Relaxed structures from a DFT study of Cr on Si's site at the Si core of the basal 30° Shockley partial in SiC (P63mc)

They can include metastable forms and reference structures, such as a clean host or a free molecule. Learned potentials proposed many of the starting structures, and made any amorphous part.

The defect in the dipole's cell (C448CrSi447, charge -1, net moment 3 μB), relaxed in r2SCAN:
896
Lattice="19.1785 -20.1684 -0.681 18.2296 20.1684 0.7312 0 0 12.3107" pbc="T T T"
Si 11.869 0.265 0.045
Si 20.812 -2.2 0.126
Si 26.191 -2.144 0.139
C 15.394 -0.33 0.084
C 17.274 -17.956 0.199
Si 20.836 -17.333 0.199
C 20.892 -5.354 0.234
Si 19.103 -4.729 0.223
C 19.045 -2.834 0.153
C 24.404 -2.799 0.176
Si 15.489 -2.22 0.19
C 15.555 -15.433 0.292
C 20.889 -15.442 0.251
Si 19.114 -14.81 0.263
C 19.141 -12.914 0.292
C 24.502 -12.927 0.312
Si 15.585 -12.289 0.328
Si 20.925 -12.29 0.291
C 15.593 -10.404 0.326
C 20.931 -10.399 0.299
Si 17.369 -9.773 0.301
Si 22.714 -9.762 0.318
C 17.361 -7.88 0.281
C 22.703 -7.862 0.309
Si 15.582 -7.262 0.297
Si 20.917 -7.244 0.277
C 15.56 -5.376 0.269
C 26.272 -5.302 0.342
Si 13.781 -4.757 0.31
Si 24.469 -4.693 0.264
C 13.74 -2.863 0.274
Si 10.25 -2.319 0.337
C 13.807 -12.902 0.368
C 10.257 -10.392 0.429
C 26.288 -10.403 0.379
Si 12.037 -9.776 0.377
Si 28.071 -9.762 0.447
C 12.033 -7.893 0.356
Si 10.253 -7.287 0.418
Si 26.282 -7.206 0.382
C 10.249 -5.415 0.421
C 28.064 -7.852 0.473
Si 8.479 -4.786 0.496
C 8.487 -2.907 0.536
C 31.683 -5.352 0.6
Si 29.913 -4.663 0.551
Si 8.668 0.248 0.592
C 3.223 -2.845 0.669
C 30.056 -2.799 0.714
Si 5 -2.222 0.652
Si 31.786 -2.183 0.726
C 5.076 -0.328 0.75
Si 3.327 0.312 0.78
Si 35.425 0.32 0.847
C 31.905 -0.285 0.864
Si 30.165 0.366 0.938
C 3.427 2.202 0.876
Si 7.051 2.788 0.939
C 8.849 2.115 0.989
Si 33.741 2.844 0.971
C 7.091 4.685 0.995
Si 5.304 5.339 0.964
Si 7.112 7.863 1.038
C 30.219 2.266 1.053
Si 10.698 5.299 1.121
Si 32.019 5.375 1.077
C 10.69 7.212 1.122
Si 28.487 2.97 1.153
C 28.492 4.829 1.17
Si 26.712 5.417 1.243
C 26.709 7.297 1.234
Si 12.472 7.856 1.204
Si 28.489 7.902 1.175
C 12.465 9.755 1.214
Si 24.927 10.397 1.229
C 24.93 12.279 1.224
Si 12.473 12.93 1.248
C 24.998 2.251 1.317
C 12.498 4.684 1.257
C 23.182 4.751 1.322
Si 16.078 5.35 1.327
Si 21.406 5.37 1.342
C 16.053 7.245 1.283
C 21.384 7.263 1.309
Si 17.829 7.876 1.304
Si 23.155 7.894 1.285
C 17.819 9.764 1.293
C 23.15 9.775 1.267
Si 14.249 10.392 1.261
Si 19.597 10.398 1.293
C 14.256 12.29 1.283
C 19.606 12.291 1.301
Si 17.829 12.915 1.31
Si 23.16 12.907 1.271
C 17.857 14.804 1.343
C 23.176 14.79 1.302
Si 16.084 15.44 1.343
Si 21.412 15.43 1.339
Si 25.08 0.348 1.43
C 14.34 2.189 1.421
C 19.705 2.215 1.425
Si 12.524 2.786 1.353
Si 17.918 2.836 1.424
Si 23.226 2.861 1.37
C 17.865 4.725 1.357
C 16.143 17.335 1.409
Si 17.927 17.963 1.423
C 23.341 -0.296 1.52
Si 19.806 0.319 1.53
C 18.009 19.859 1.502
C 18.057 -0.322 1.571
Si 14.452 0.298 1.598
C 19.934 -17.959 1.725
Si 18.168 -17.33 1.746
C 16.39 -2.847 1.729
C 21.719 -2.822 1.688
Si 18.147 -2.211 1.681
Si 23.493 -2.181 1.678
C 12.662 -0.352 1.693
C 18.217 -15.439 1.798
Si 16.447 -14.806 1.83
Si 21.793 -14.815 1.799
C 21.819 -12.917 1.828
Si 18.252 -12.291 1.836
Si 23.607 -12.293 1.848
C 18.26 -10.402 1.839
Si 20.038 -9.768 1.835
C 14.694 -7.881 1.845
C 20.028 -7.873 1.818
Si 18.247 -7.253 1.812
C 18.222 -5.365 1.775
C 23.576 -5.335 1.807
Si 16.44 -4.74 1.789
Si 21.779 -4.717 1.766
C 27.224 -2.716 1.777
Si 12.827 -2.235 1.806
C 16.472 -12.912 1.858
Si 12.925 -12.276 1.918
C 12.928 -10.398 1.908
C 23.609 -10.397 1.864
Si 14.702 -9.773 1.867
Si 25.393 -9.758 1.908
C 25.385 -7.849 1.911
Si 12.913 -7.268 1.883
Si 23.596 -7.229 1.852
C 12.893 -5.381 1.866
Si 11.113 -4.76 1.943
Si 27.197 -4.648 1.879
Si 9.365 -9.777 1.977
C 9.363 -7.9 1.963
Si 7.59 -7.278 2.023
Si 28.966 -7.214 2.028
C 7.599 -5.402 2.046
C 28.979 -5.313 2.045
C 11.066 -2.833 1.95
Si 5.839 -4.751 2.107
Si 7.666 -2.26 2.118
Si 29.091 -2.144 2.149
Si 32.59 -4.712 2.164
C 5.878 -2.857 2.165
Si 2.351 -2.209 2.22
C 7.828 -0.368 2.196
C 32.677 -2.82 2.258
Si 34.452 -2.2 2.286
C 2.424 -0.314 2.297
Si 0.67 0.318 2.322
Si 6.027 0.287 2.279
C 34.536 -0.303 2.38
Si 32.775 0.333 2.419
Si 27.64 0.548 2.357
C 6.127 2.174 2.446
Si 4.345 2.82 2.432
C 29.285 -0.277 2.479
C 32.854 2.225 2.511
C 4.396 4.713 2.488
Si 9.781 2.728 2.619
Si 31.101 2.871 2.584
C 9.792 4.646 2.624
C 31.131 4.76 2.627
Si 8.001 5.311 2.558
C 8.008 7.222 2.582
Si 9.793 7.853 2.65
C 27.621 2.371 2.716
Si 29.373 5.418 2.701
C 29.378 7.297 2.708
C 9.787 9.757 2.676
Si 11.569 10.398 2.744
Si 25.854 2.914 2.827
C 25.828 4.79 2.8
Si 13.396 5.33 2.798
Si 24.056 5.394 2.845
C 13.376 7.231 2.759
C 18.721 7.254 2.85
C 24.043 7.281 2.821
Si 15.155 7.867 2.81
Si 20.494 7.883 2.846
Si 25.819 7.901 2.779
C 15.145 9.759 2.807
C 20.487 9.769 2.83
C 25.816 9.776 2.76
Si 16.926 10.395 2.829
Si 22.263 10.401 2.81
C 11.57 12.302 2.771
C 16.935 12.29 2.844
C 22.269 12.289 2.812
Si 15.154 12.918 2.832
Si 20.497 12.914 2.841
C 11.607 2.135 2.895
C 22.355 2.229 2.928
Si 15.239 2.824 2.948
C 15.191 4.713 2.866
C 20.527 4.735 2.892
Si 18.746 5.36 2.889
C 15.186 14.807 2.867
C 20.52 14.8 2.873
Si 18.752 15.436 2.892
C 26.052 -0.248 2.985
Si 22.447 0.333 3.04
C 17.037 2.206 2.973
Si 20.577 2.846 2.95
C 18.801 17.33 2.952
C 15.402 -0.335 3.128
C 20.696 -0.311 3.087
Si 17.148 0.31 3.084
C 19.044 -2.834 3.234
C 24.448 -2.787 3.244
Si 20.809 -2.2 3.205
C 17.276 -17.955 3.279
Si 20.838 -17.334 3.275
C 20.89 -15.443 3.329
Si 19.114 -14.81 3.341
C 15.561 -5.377 3.343
C 20.891 -5.355 3.312
Si 19.102 -4.729 3.302
Si 24.479 -4.689 3.339
C 13.74 -2.868 3.33
Si 15.489 -2.223 3.255
Si 26.246 -2.12 3.251
Si 11.791 0.254 3.293
C 15.556 -15.432 3.371
C 13.808 -12.901 3.448
C 19.142 -12.914 3.37
C 24.5 -12.924 3.389
Si 15.586 -12.289 3.405
Si 20.926 -12.29 3.368
C 15.593 -10.404 3.4
C 20.931 -10.4 3.377
Si 17.369 -9.773 3.378
Si 22.713 -9.764 3.396
C 12.033 -7.893 3.433
C 17.36 -7.88 3.357
C 22.702 -7.864 3.386
Si 15.582 -7.262 3.374
Si 20.916 -7.245 3.355
C 26.282 -5.297 3.416
Si 13.782 -4.759 3.382
C 10.257 -10.39 3.507
C 26.288 -10.404 3.456
Si 12.037 -9.776 3.453
Si 28.071 -9.764 3.523
C 28.066 -7.854 3.548
Si 10.253 -7.289 3.486
Si 26.285 -7.207 3.457
C 10.248 -5.417 3.492
Si 8.477 -4.792 3.585
Si 29.894 -4.689 3.623
C 8.475 -2.918 3.647
Si 10.229 -2.317 3.598
C 31.675 -5.346 3.676
C 3.224 -2.845 3.741
C 29.944 -2.796 3.716
Si 5.002 -2.222 3.722
Si 31.76 -2.186 3.788
C 5.086 -0.327 3.794
Si 3.332 0.311 3.838
Si 8.595 0.263 3.842
C 31.869 -0.289 3.949
Si 35.43 0.321 3.928
Si 30.108 0.356 4.024
C 3.43 2.201 3.951
Si 7.037 2.803 4.023
Si 5.3 5.343 4.043
C 8.813 2.139 4.085
C 30.21 2.246 4.125
Si 33.744 2.846 4.051
C 7.083 4.695 4.075
Si 7.112 7.862 4.115
C 10.218 -0.508 4.159
Si 28.477 2.925 4.239
Si 10.7 5.298 4.195
Si 32.021 5.377 4.157
C 10.691 7.212 4.198
C 12.503 4.688 4.328
C 28.488 4.803 4.251
Si 26.714 5.412 4.322
C 26.71 7.294 4.311
Si 12.473 7.855 4.281
Si 28.488 7.904 4.254
C 12.465 9.754 4.292
C 23.15 9.775 4.344
Si 14.248 10.393 4.339
Si 24.927 10.398 4.306
C 24.93 12.28 4.301
Si 12.471 12.93 4.325
Si 23.16 12.907 4.347
C 24.998 2.259 4.39
Si 12.538 2.797 4.424
Si 23.225 2.863 4.445
C 17.864 4.724 4.435
C 23.182 4.752 4.399
Si 16.076 5.348 4.405
Si 21.406 5.371 4.419
C 16.052 7.245 4.361
C 21.384 7.264 4.387
Si 17.828 7.876 4.382
Si 23.155 7.894 4.362
C 17.819 9.764 4.371
Si 19.597 10.398 4.371
C 14.254 12.292 4.361
C 19.606 12.291 4.379
Si 17.829 12.915 4.388
C 17.858 14.803 4.422
C 23.176 14.791 4.375
Si 16.086 15.44 4.422
Si 21.412 15.43 4.415
Si 25.114 0.364 4.493
C 14.357 2.191 4.492
C 19.702 2.215 4.504
Si 17.915 2.835 4.503
C 16.152 17.333 4.494
Si 17.932 17.963 4.505
C 23.36 -0.29 4.579
Si 19.795 0.319 4.608
C 18.012 19.859 4.583
Si 23.506 -2.177 4.746
C 12.847 -0.367 4.749
C 18.037 -0.32 4.65
Si 14.536 0.297 4.66
C 19.938 -17.96 4.803
Si 18.17 -17.331 4.825
Si 21.782 -4.717 4.84
C 16.377 -2.843 4.807
C 21.728 -2.821 4.758
Si 18.137 -2.21 4.758
C 18.219 -15.44 4.877
Si 16.448 -14.806 4.909
Si 21.79 -14.812 4.877
C 16.472 -12.912 4.936
C 21.818 -12.915 4.906
Si 18.252 -12.291 4.914
Si 23.606 -12.294 4.927
C 18.259 -10.402 4.916
C 23.609 -10.398 4.942
Si 14.707 -9.778 4.945
Si 20.038 -9.769 4.912
C 14.705 -7.894 4.923
C 20.026 -7.874 4.895
Si 18.244 -7.254 4.889
Si 23.596 -7.231 4.926
C 12.927 -5.42 4.943
C 18.218 -5.365 4.852
C 23.578 -5.337 4.878
Si 16.434 -4.738 4.867
C 27.196 -2.731 4.876
Si 12.873 -2.262 4.879
Si 12.925 -12.275 4.996
C 12.928 -10.397 4.986
Si 25.393 -9.759 4.984
C 9.365 -7.892 5.041
C 25.385 -7.85 4.985
Si 12.93 -7.288 4.96
Si 11.154 -4.839 5.018
Si 27.187 -4.656 4.966
C 11.167 -3.01 5.02
Si 9.366 -9.773 5.055
Si 7.589 -7.28 5.102
Si 28.963 -7.221 5.107
C 7.591 -5.407 5.126
C 28.972 -5.322 5.123
Si 5.83 -4.757 5.185
Si 32.583 -4.719 5.242
C 5.846 -2.871 5.245
Si 7.603 -2.252 5.2
Si 29.026 -2.146 5.229
C 32.644 -2.826 5.319
Si 2.36 -2.209 5.299
C 7.617 -0.358 5.296
Si 34.439 -2.202 5.355
C 2.443 -0.314 5.374
Si 0.679 0.317 5.4
Si 5.931 0.303 5.37
C 29.166 -0.261 5.532
C 34.533 -0.305 5.452
Si 32.775 0.328 5.487
C 6.103 2.188 5.526
Si 4.335 2.831 5.512
C 32.853 2.221 5.586
C 4.389 4.72 5.566
Si 8.003 5.311 5.635
Si 9.8 2.741 5.687
Si 31.098 2.861 5.655
C 9.798 4.653 5.701
C 31.129 4.753 5.701
C 8.009 7.221 5.66
Si 9.793 7.851 5.728
C 27.591 2.37 5.787
Si 29.373 5.417 5.771
C 13.374 7.229 5.838
C 29.378 7.296 5.782
C 9.787 9.754 5.753
C 25.817 9.778 5.837
Si 11.569 10.396 5.821
C 11.569 12.301 5.848
C 10.246 -0.516 5.899
Si 25.838 2.923 5.902
C 15.189 4.712 5.947
C 25.822 4.796 5.879
Si 13.393 5.327 5.879
Si 24.053 5.397 5.923
C 18.722 7.254 5.927
C 24.042 7.283 5.899
Si 15.154 7.866 5.888
Si 20.495 7.883 5.924
Si 25.819 7.901 5.856
C 15.144 9.759 5.884
C 20.487 9.769 5.908
Si 16.925 10.395 5.907
Si 22.263 10.401 5.888
C 16.933 12.29 5.922
C 22.27 12.29 5.89
Si 15.153 12.917 5.91
Si 20.497 12.914 5.918
C 15.182 14.808 5.944
C 25.945 -0.287 6.041
C 11.639 2.154 5.955
C 22.358 2.229 6.004
Si 15.236 2.823 6.029
Si 20.579 2.845 6.027
C 20.528 4.735 5.969
Si 18.747 5.36 5.966
C 20.522 14.801 5.95
Si 18.754 15.436 5.97
C 18.808 17.33 6.032
Si 22.454 0.333 6.106
C 17.034 2.206 6.055
C 15.393 -0.33 6.239
C 20.701 -0.312 6.157
Si 11.869 0.266 6.2
Si 17.144 0.311 6.183
Si 27.591 0.548 6.15
C 19.042 -2.835 6.305
C 24.421 -2.803 6.322
Si 15.489 -2.22 6.345
Si 20.808 -2.201 6.275
Si 26.205 -2.144 6.335
C 17.273 -17.957 6.355
Si 20.837 -17.333 6.355
C 15.555 -15.435 6.448
C 20.889 -15.443 6.407
Si 19.114 -14.81 6.419
C 19.142 -12.914 6.448
Si 20.925 -12.291 6.446
C 17.36 -7.88 6.436
Si 20.916 -7.246 6.431
C 15.56 -5.376 6.424
C 20.89 -5.356 6.386
Si 19.101 -4.73 6.377
Si 24.468 -4.698 6.418
C 13.74 -2.863 6.429
C 13.807 -12.903 6.524
C 24.501 -12.928 6.467
Si 15.585 -12.289 6.484
C 15.592 -10.404 6.481
C 20.931 -10.4 6.454
C 26.287 -10.407 6.533
Si 12.037 -9.776 6.533
Si 17.369 -9.773 6.456
Si 22.713 -9.764 6.473
C 12.033 -7.893 6.512
C 22.702 -7.865 6.461
Si 15.582 -7.262 6.452
Si 26.281 -7.213 6.535
C 26.273 -5.305 6.494
Si 13.781 -4.757 6.465
Si 10.25 -2.319 6.492
C 10.257 -10.392 6.585
Si 28.069 -9.768 6.601
C 28.063 -7.861 6.624
Si 10.253 -7.287 6.573
C 10.25 -5.415 6.577
Si 8.479 -4.786 6.652
Si 29.89 -4.695 6.698
C 8.487 -2.907 6.691
Si 8.669 0.247 6.748
C 31.672 -5.349 6.755
C 3.225 -2.846 6.826
C 29.932 -2.8 6.757
Si 5.001 -2.222 6.808
Si 31.749 -2.196 6.862
C 5.077 -0.328 6.906
Si 3.328 0.312 6.936
C 31.881 -0.299 7.007
Si 35.423 0.319 7.003
C 3.428 2.202 7.032
Si 30.139 0.336 7.09
C 8.849 2.114 7.144
Si 7.051 2.788 7.094
Si 33.74 2.842 7.128
Si 5.304 5.338 7.12
C 30.204 2.24 7.194
C 7.091 4.684 7.151
Si 32.018 5.373 7.233
Si 7.112 7.86 7.192
Si 28.48 2.963 7.309
C 28.491 4.823 7.325
Si 10.698 5.298 7.276
C 10.69 7.212 7.277
Si 28.489 7.901 7.331
C 12.498 4.684 7.413
Si 26.711 5.415 7.399
C 16.053 7.245 7.438
C 26.709 7.295 7.389
Si 12.472 7.855 7.36
Si 23.155 7.894 7.44
C 12.465 9.754 7.37
C 17.819 9.764 7.448
C 23.15 9.775 7.422
Si 14.248 10.392 7.417
Si 19.597 10.398 7.448
Si 24.927 10.397 7.384
C 14.253 12.291 7.438
C 24.93 12.279 7.38
Si 12.47 12.927 7.404
Si 23.16 12.907 7.426
C 24.995 2.25 7.471
Si 12.525 2.787 7.508
Si 23.224 2.861 7.525
C 17.865 4.725 7.512
C 23.182 4.751 7.477
Si 16.078 5.35 7.482
Si 21.405 5.37 7.497
C 21.384 7.263 7.465
Si 17.828 7.876 7.459
C 19.605 12.291 7.456
Si 17.828 12.915 7.465
C 17.856 14.804 7.498
C 23.176 14.79 7.458
Si 16.082 15.439 7.499
Si 21.412 15.43 7.495
Si 25.068 0.346 7.587
C 14.34 2.189 7.576
C 19.705 2.215 7.58
Si 17.918 2.836 7.58
C 16.141 17.334 7.565
Si 17.926 17.963 7.579
C 18.056 -0.322 7.725
C 23.332 -0.299 7.669
Si 19.805 0.319 7.684
C 18.008 19.859 7.657
C 21.707 -2.825 7.831
Si 18.146 -2.211 7.835
Si 23.476 -2.187 7.821
C 12.662 -0.352 7.848
Si 14.452 0.298 7.753
C 19.934 -17.959 7.88
Si 18.168 -17.33 7.901
C 18.222 -5.366 7.93
Si 16.44 -4.74 7.944
Si 21.775 -4.72 7.917
C 16.389 -2.847 7.883
C 27.186 -2.731 7.944
C 18.218 -15.44 7.953
Si 16.447 -14.807 7.985
Si 21.793 -14.816 7.955
C 16.472 -12.913 8.013
C 21.819 -12.918 7.983
Si 18.252 -12.291 7.991
Si 23.606 -12.295 8.004
C 18.259 -10.402 7.994
C 23.607 -10.4 8.019
Si 14.702 -9.773 8.023
Si 20.038 -9.769 7.99
C 14.694 -7.882 8.001
C 20.028 -7.873 7.973
Si 12.913 -7.268 8.038
Si 18.247 -7.254 7.967
Si 23.594 -7.234 8.004
C 12.893 -5.38 8.021
C 23.57 -5.342 7.955
Si 27.182 -4.661 8.042
Si 12.827 -2.235 7.961
Si 12.924 -12.277 8.073
C 12.927 -10.398 8.063
Si 9.365 -9.777 8.132
Si 25.392 -9.763 8.061
C 9.363 -7.9 8.118
C 25.381 -7.858 8.06
Si 11.114 -4.759 8.099
C 11.066 -2.833 8.105
Si 7.59 -7.278 8.178
Si 28.96 -7.224 8.183
C 7.599 -5.402 8.201
C 28.966 -5.332 8.194
Si 5.84 -4.751 8.262
Si 32.58 -4.719 8.322
C 5.879 -2.857 8.321
Si 7.666 -2.26 8.273
Si 29.042 -2.174 8.316
C 32.641 -2.825 8.395
Si 2.35 -2.209 8.375
Si 34.432 -2.203 8.431
C 7.828 -0.368 8.351
Si 6.027 0.287 8.434
C 2.424 -0.314 8.453
C 34.525 -0.306 8.53
Si 0.669 0.318 8.477
Si 27.631 0.533 8.514
C 29.269 -0.301 8.634
Si 32.76 0.322 8.575
C 6.127 2.174 8.601
Si 4.345 2.82 8.587
C 4.396 4.712 8.644
C 32.848 2.217 8.662
Si 31.092 2.855 8.736
Si 8.001 5.31 8.714
C 8.008 7.221 8.737
Si 9.782 2.728 8.774
C 9.792 4.645 8.78
C 31.127 4.749 8.777
Si 9.792 7.852 8.806
C 9.786 9.755 8.832
C 27.617 2.359 8.87
Si 29.371 5.413 8.856
C 13.375 7.231 8.914
C 29.377 7.294 8.862
Si 25.819 7.9 8.934
C 25.816 9.775 8.915
Si 11.569 10.395 8.899
C 11.568 12.299 8.927
Si 25.852 2.911 8.982
C 15.191 4.713 9.021
C 20.527 4.735 9.048
C 25.828 4.788 8.955
Si 13.396 5.33 8.954
Si 18.746 5.36 9.044
Si 24.056 5.393 9
C 18.721 7.254 9.005
C 24.044 7.28 8.977
Si 15.154 7.867 8.965
Si 20.494 7.883 9.001
C 15.145 9.758 8.962
C 20.487 9.769 8.986
Si 16.926 10.395 8.985
Si 22.263 10.401 8.966
C 16.933 12.29 8.999
C 22.269 12.289 8.968
Si 15.152 12.917 8.988
Si 20.496 12.914 8.996
C 15.181 14.807 9.021
C 20.52 14.8 9.028
Si 18.751 15.435 9.047
C 26.035 -0.258 9.132
C 11.607 2.135 9.05
C 17.037 2.205 9.128
C 22.355 2.228 9.083
Si 15.24 2.824 9.103
Si 20.578 2.845 9.105
C 18.801 17.329 9.107
C 20.695 -0.313 9.242
Si 17.149 0.31 9.24
Si 22.445 0.331 9.195
C 15.402 -0.335 9.284
C 17.273 -17.957 9.431
Si 20.837 -17.334 9.431
C 19.042 -2.835 9.388
C 24.393 -2.794 9.374
Si 15.49 -2.223 9.41
Si 20.807 -2.201 9.358
Si 26.183 -2.148 9.401
Si 11.792 0.255 9.449
C 15.555 -15.434 9.524
C 20.89 -15.443 9.484
Si 19.114 -14.81 9.496
C 19.141 -12.914 9.525
C 24.5 -12.924 9.545
Si 20.925 -12.291 9.524
C 20.931 -10.4 9.532
Si 17.369 -9.773 9.533
C 17.361 -7.88 9.512
C 22.702 -7.865 9.541
Si 15.582 -7.262 9.529
Si 20.917 -7.245 9.51
C 15.561 -5.377 9.498
C 20.891 -5.355 9.467
Si 13.782 -4.759 9.538
Si 19.102 -4.73 9.457
Si 24.467 -4.693 9.488
C 13.741 -2.868 9.486
C 13.808 -12.903 9.601
Si 15.585 -12.289 9.559
C 15.593 -10.404 9.556
C 26.287 -10.404 9.612
Si 12.037 -9.776 9.609
Si 22.713 -9.764 9.551
C 12.033 -7.894 9.589
Si 10.253 -7.289 9.641
Si 26.279 -7.217 9.607
C 10.248 -5.417 9.647
C 26.264 -5.325 9.557
C 10.257 -10.391 9.662
Si 28.071 -9.764 9.681
C 28.065 -7.855 9.706
Si 8.477 -4.792 9.741
C 31.677 -5.36 9.834
Si 29.892 -4.7 9.765
C 8.475 -2.918 9.802
C 29.96 -2.851 9.782
Si 10.229 -2.317 9.753
C 3.224 -2.845 9.896
Si 5.001 -2.222 9.877
Si 31.726 -2.198 9.95
C 5.085 -0.327 9.949
Si 3.331 0.311 9.993
Si 8.595 0.263 9.997
C 31.864 -0.3 10.104
Si 35.424 0.319 10.079
C 3.43 2.201 10.106
Si 30.098 0.326 10.203
C 8.813 2.138 10.241
Si 7.037 2.803 10.179
Si 33.74 2.843 10.203
C 7.083 4.695 10.23
Si 5.3 5.343 10.198
C 10.218 -0.507 10.315
C 30.208 2.237 10.275
Si 32.019 5.373 10.308
Si 7.111 7.862 10.271
Si 28.478 2.916 10.395
C 28.487 4.799 10.406
Si 10.7 5.299 10.351
C 10.691 7.212 10.354
Si 12.473 7.855 10.437
Si 28.488 7.903 10.409
C 12.465 9.754 10.448
C 24.998 2.259 10.546
C 12.503 4.688 10.484
Si 26.714 5.41 10.477
C 16.052 7.244 10.516
C 21.384 7.264 10.542
C 26.71 7.292 10.466
Si 17.828 7.875 10.537
Si 23.155 7.894 10.517
C 17.819 9.764 10.526
C 23.15 9.775 10.499
Si 14.249 10.391 10.495
Si 19.597 10.398 10.526
Si 24.927 10.398 10.461
C 14.255 12.288 10.517
C 19.605 12.291 10.534
C 24.93 12.28 10.456
Si 12.473 12.925 10.482
Si 17.828 12.915 10.543
Si 23.16 12.907 10.502
C 23.176 14.791 10.53
Si 25.116 0.363 10.646
C 14.357 2.191 10.648
Si 12.538 2.797 10.579
Si 23.227 2.862 10.601
C 17.864 4.724 10.591
C 23.182 4.752 10.554
Si 16.076 5.348 10.56
Si 21.406 5.371 10.574
C 17.857 14.804 10.576
Si 16.083 15.439 10.576
Si 21.412 15.43 10.57
C 16.141 17.333 10.64
C 23.359 -0.291 10.735
C 19.703 2.214 10.659
Si 17.916 2.834 10.658
Si 17.925 17.963 10.656
C 18.008 19.859 10.735
C 18.039 -0.321 10.806
Si 14.537 0.297 10.815
Si 19.797 0.318 10.765
C 21.72 -2.821 10.915
C 27.018 -2.787 10.946
Si 18.14 -2.21 10.914
Si 23.494 -2.179 10.897
C 12.847 -0.367 10.904
C 19.937 -17.96 10.957
Si 18.168 -17.331 10.978
C 18.218 -15.44 11.031
Si 21.79 -14.812 11.033
Si 18.245 -7.253 11.045
C 18.219 -5.365 11.008
C 23.576 -5.336 11.035
Si 16.435 -4.738 11.023
Si 21.78 -4.717 10.997
C 16.379 -2.843 10.963
Si 12.873 -2.262 11.035
Si 16.447 -14.807 11.063
C 16.471 -12.912 11.091
C 21.817 -12.915 11.061
Si 12.925 -12.276 11.149
Si 18.252 -12.291 11.069
Si 23.606 -12.294 11.082
C 12.929 -10.397 11.141
C 18.259 -10.402 11.072
C 23.609 -10.398 11.098
Si 14.707 -9.778 11.1
Si 20.038 -9.768 11.068
Si 25.393 -9.758 11.141
C 14.705 -7.894 11.078
C 20.027 -7.873 11.052
C 25.384 -7.851 11.143
Si 12.93 -7.288 11.116
Si 23.597 -7.23 11.082
C 12.927 -5.42 11.098
Si 27.15 -4.647 11.099
Si 9.366 -9.773 11.21
C 9.365 -7.892 11.196
Si 11.154 -4.839 11.173
C 11.167 -3.009 11.175
Si 7.589 -7.28 11.257
Si 28.961 -7.205 11.267
C 7.591 -5.407 11.281
C 28.963 -5.296 11.282
Si 5.83 -4.757 11.34
Si 32.585 -4.719 11.396
C 5.845 -2.871 11.4
Si 7.603 -2.252 11.355
Cr 28.953 -2.193 11.432
C 32.649 -2.827 11.473
Si 2.357 -2.209 11.452
Si 34.436 -2.203 11.505
C 7.616 -0.358 11.452
C 2.442 -0.314 11.529
Si 5.93 0.303 11.525
C 34.535 -0.306 11.605
Si 0.677 0.317 11.554
Si 32.776 0.327 11.641
C 29.21 -0.198 11.749
C 6.103 2.188 11.681
C 32.853 2.222 11.738
Si 4.334 2.831 11.667
C 4.389 4.72 11.722
Si 9.8 2.741 11.842
Si 31.097 2.862 11.808
Si 8.003 5.312 11.791
C 8.008 7.222 11.815
C 27.592 2.373 11.947
C 9.797 4.653 11.857
C 31.13 4.755 11.853
Si 29.373 5.417 11.924
C 29.378 7.296 11.936
Si 9.793 7.852 11.884
C 9.787 9.756 11.91
C 25.822 4.797 12.035
Si 13.393 5.327 12.035
C 13.374 7.229 11.993
Si 15.154 7.866 12.043
Si 25.819 7.901 12.011
C 15.145 9.757 12.04
C 25.817 9.778 11.992
Si 11.568 10.398 11.977
Si 22.263 10.401 12.043
C 11.567 12.304 12.006
C 22.27 12.29 12.045
C 10.245 -0.516 12.055
C 11.638 2.154 12.11
Si 25.841 2.924 12.058
C 15.189 4.712 12.102
C 20.528 4.734 12.125
Si 18.747 5.36 12.121
Si 24.053 5.397 12.078
C 18.722 7.254 12.082
C 24.042 7.283 12.054
Si 20.495 7.883 12.079
C 20.487 9.769 12.063
Si 16.926 10.394 12.062
C 16.934 12.289 12.077
Si 15.154 12.917 12.065
Si 20.497 12.914 12.074
C 15.185 14.806 12.099
C 20.521 14.801 12.105
Si 18.752 15.436 12.124
C 25.95 -0.281 12.193
C 17.034 2.206 12.21
C 22.359 2.228 12.161
Si 15.236 2.823 12.184
Si 20.58 2.845 12.183
C 18.804 17.331 12.183
C 20.704 -0.312 12.316
Si 17.145 0.311 12.338
Si 22.459 0.332 12.263
Si 27.607 0.545 12.315
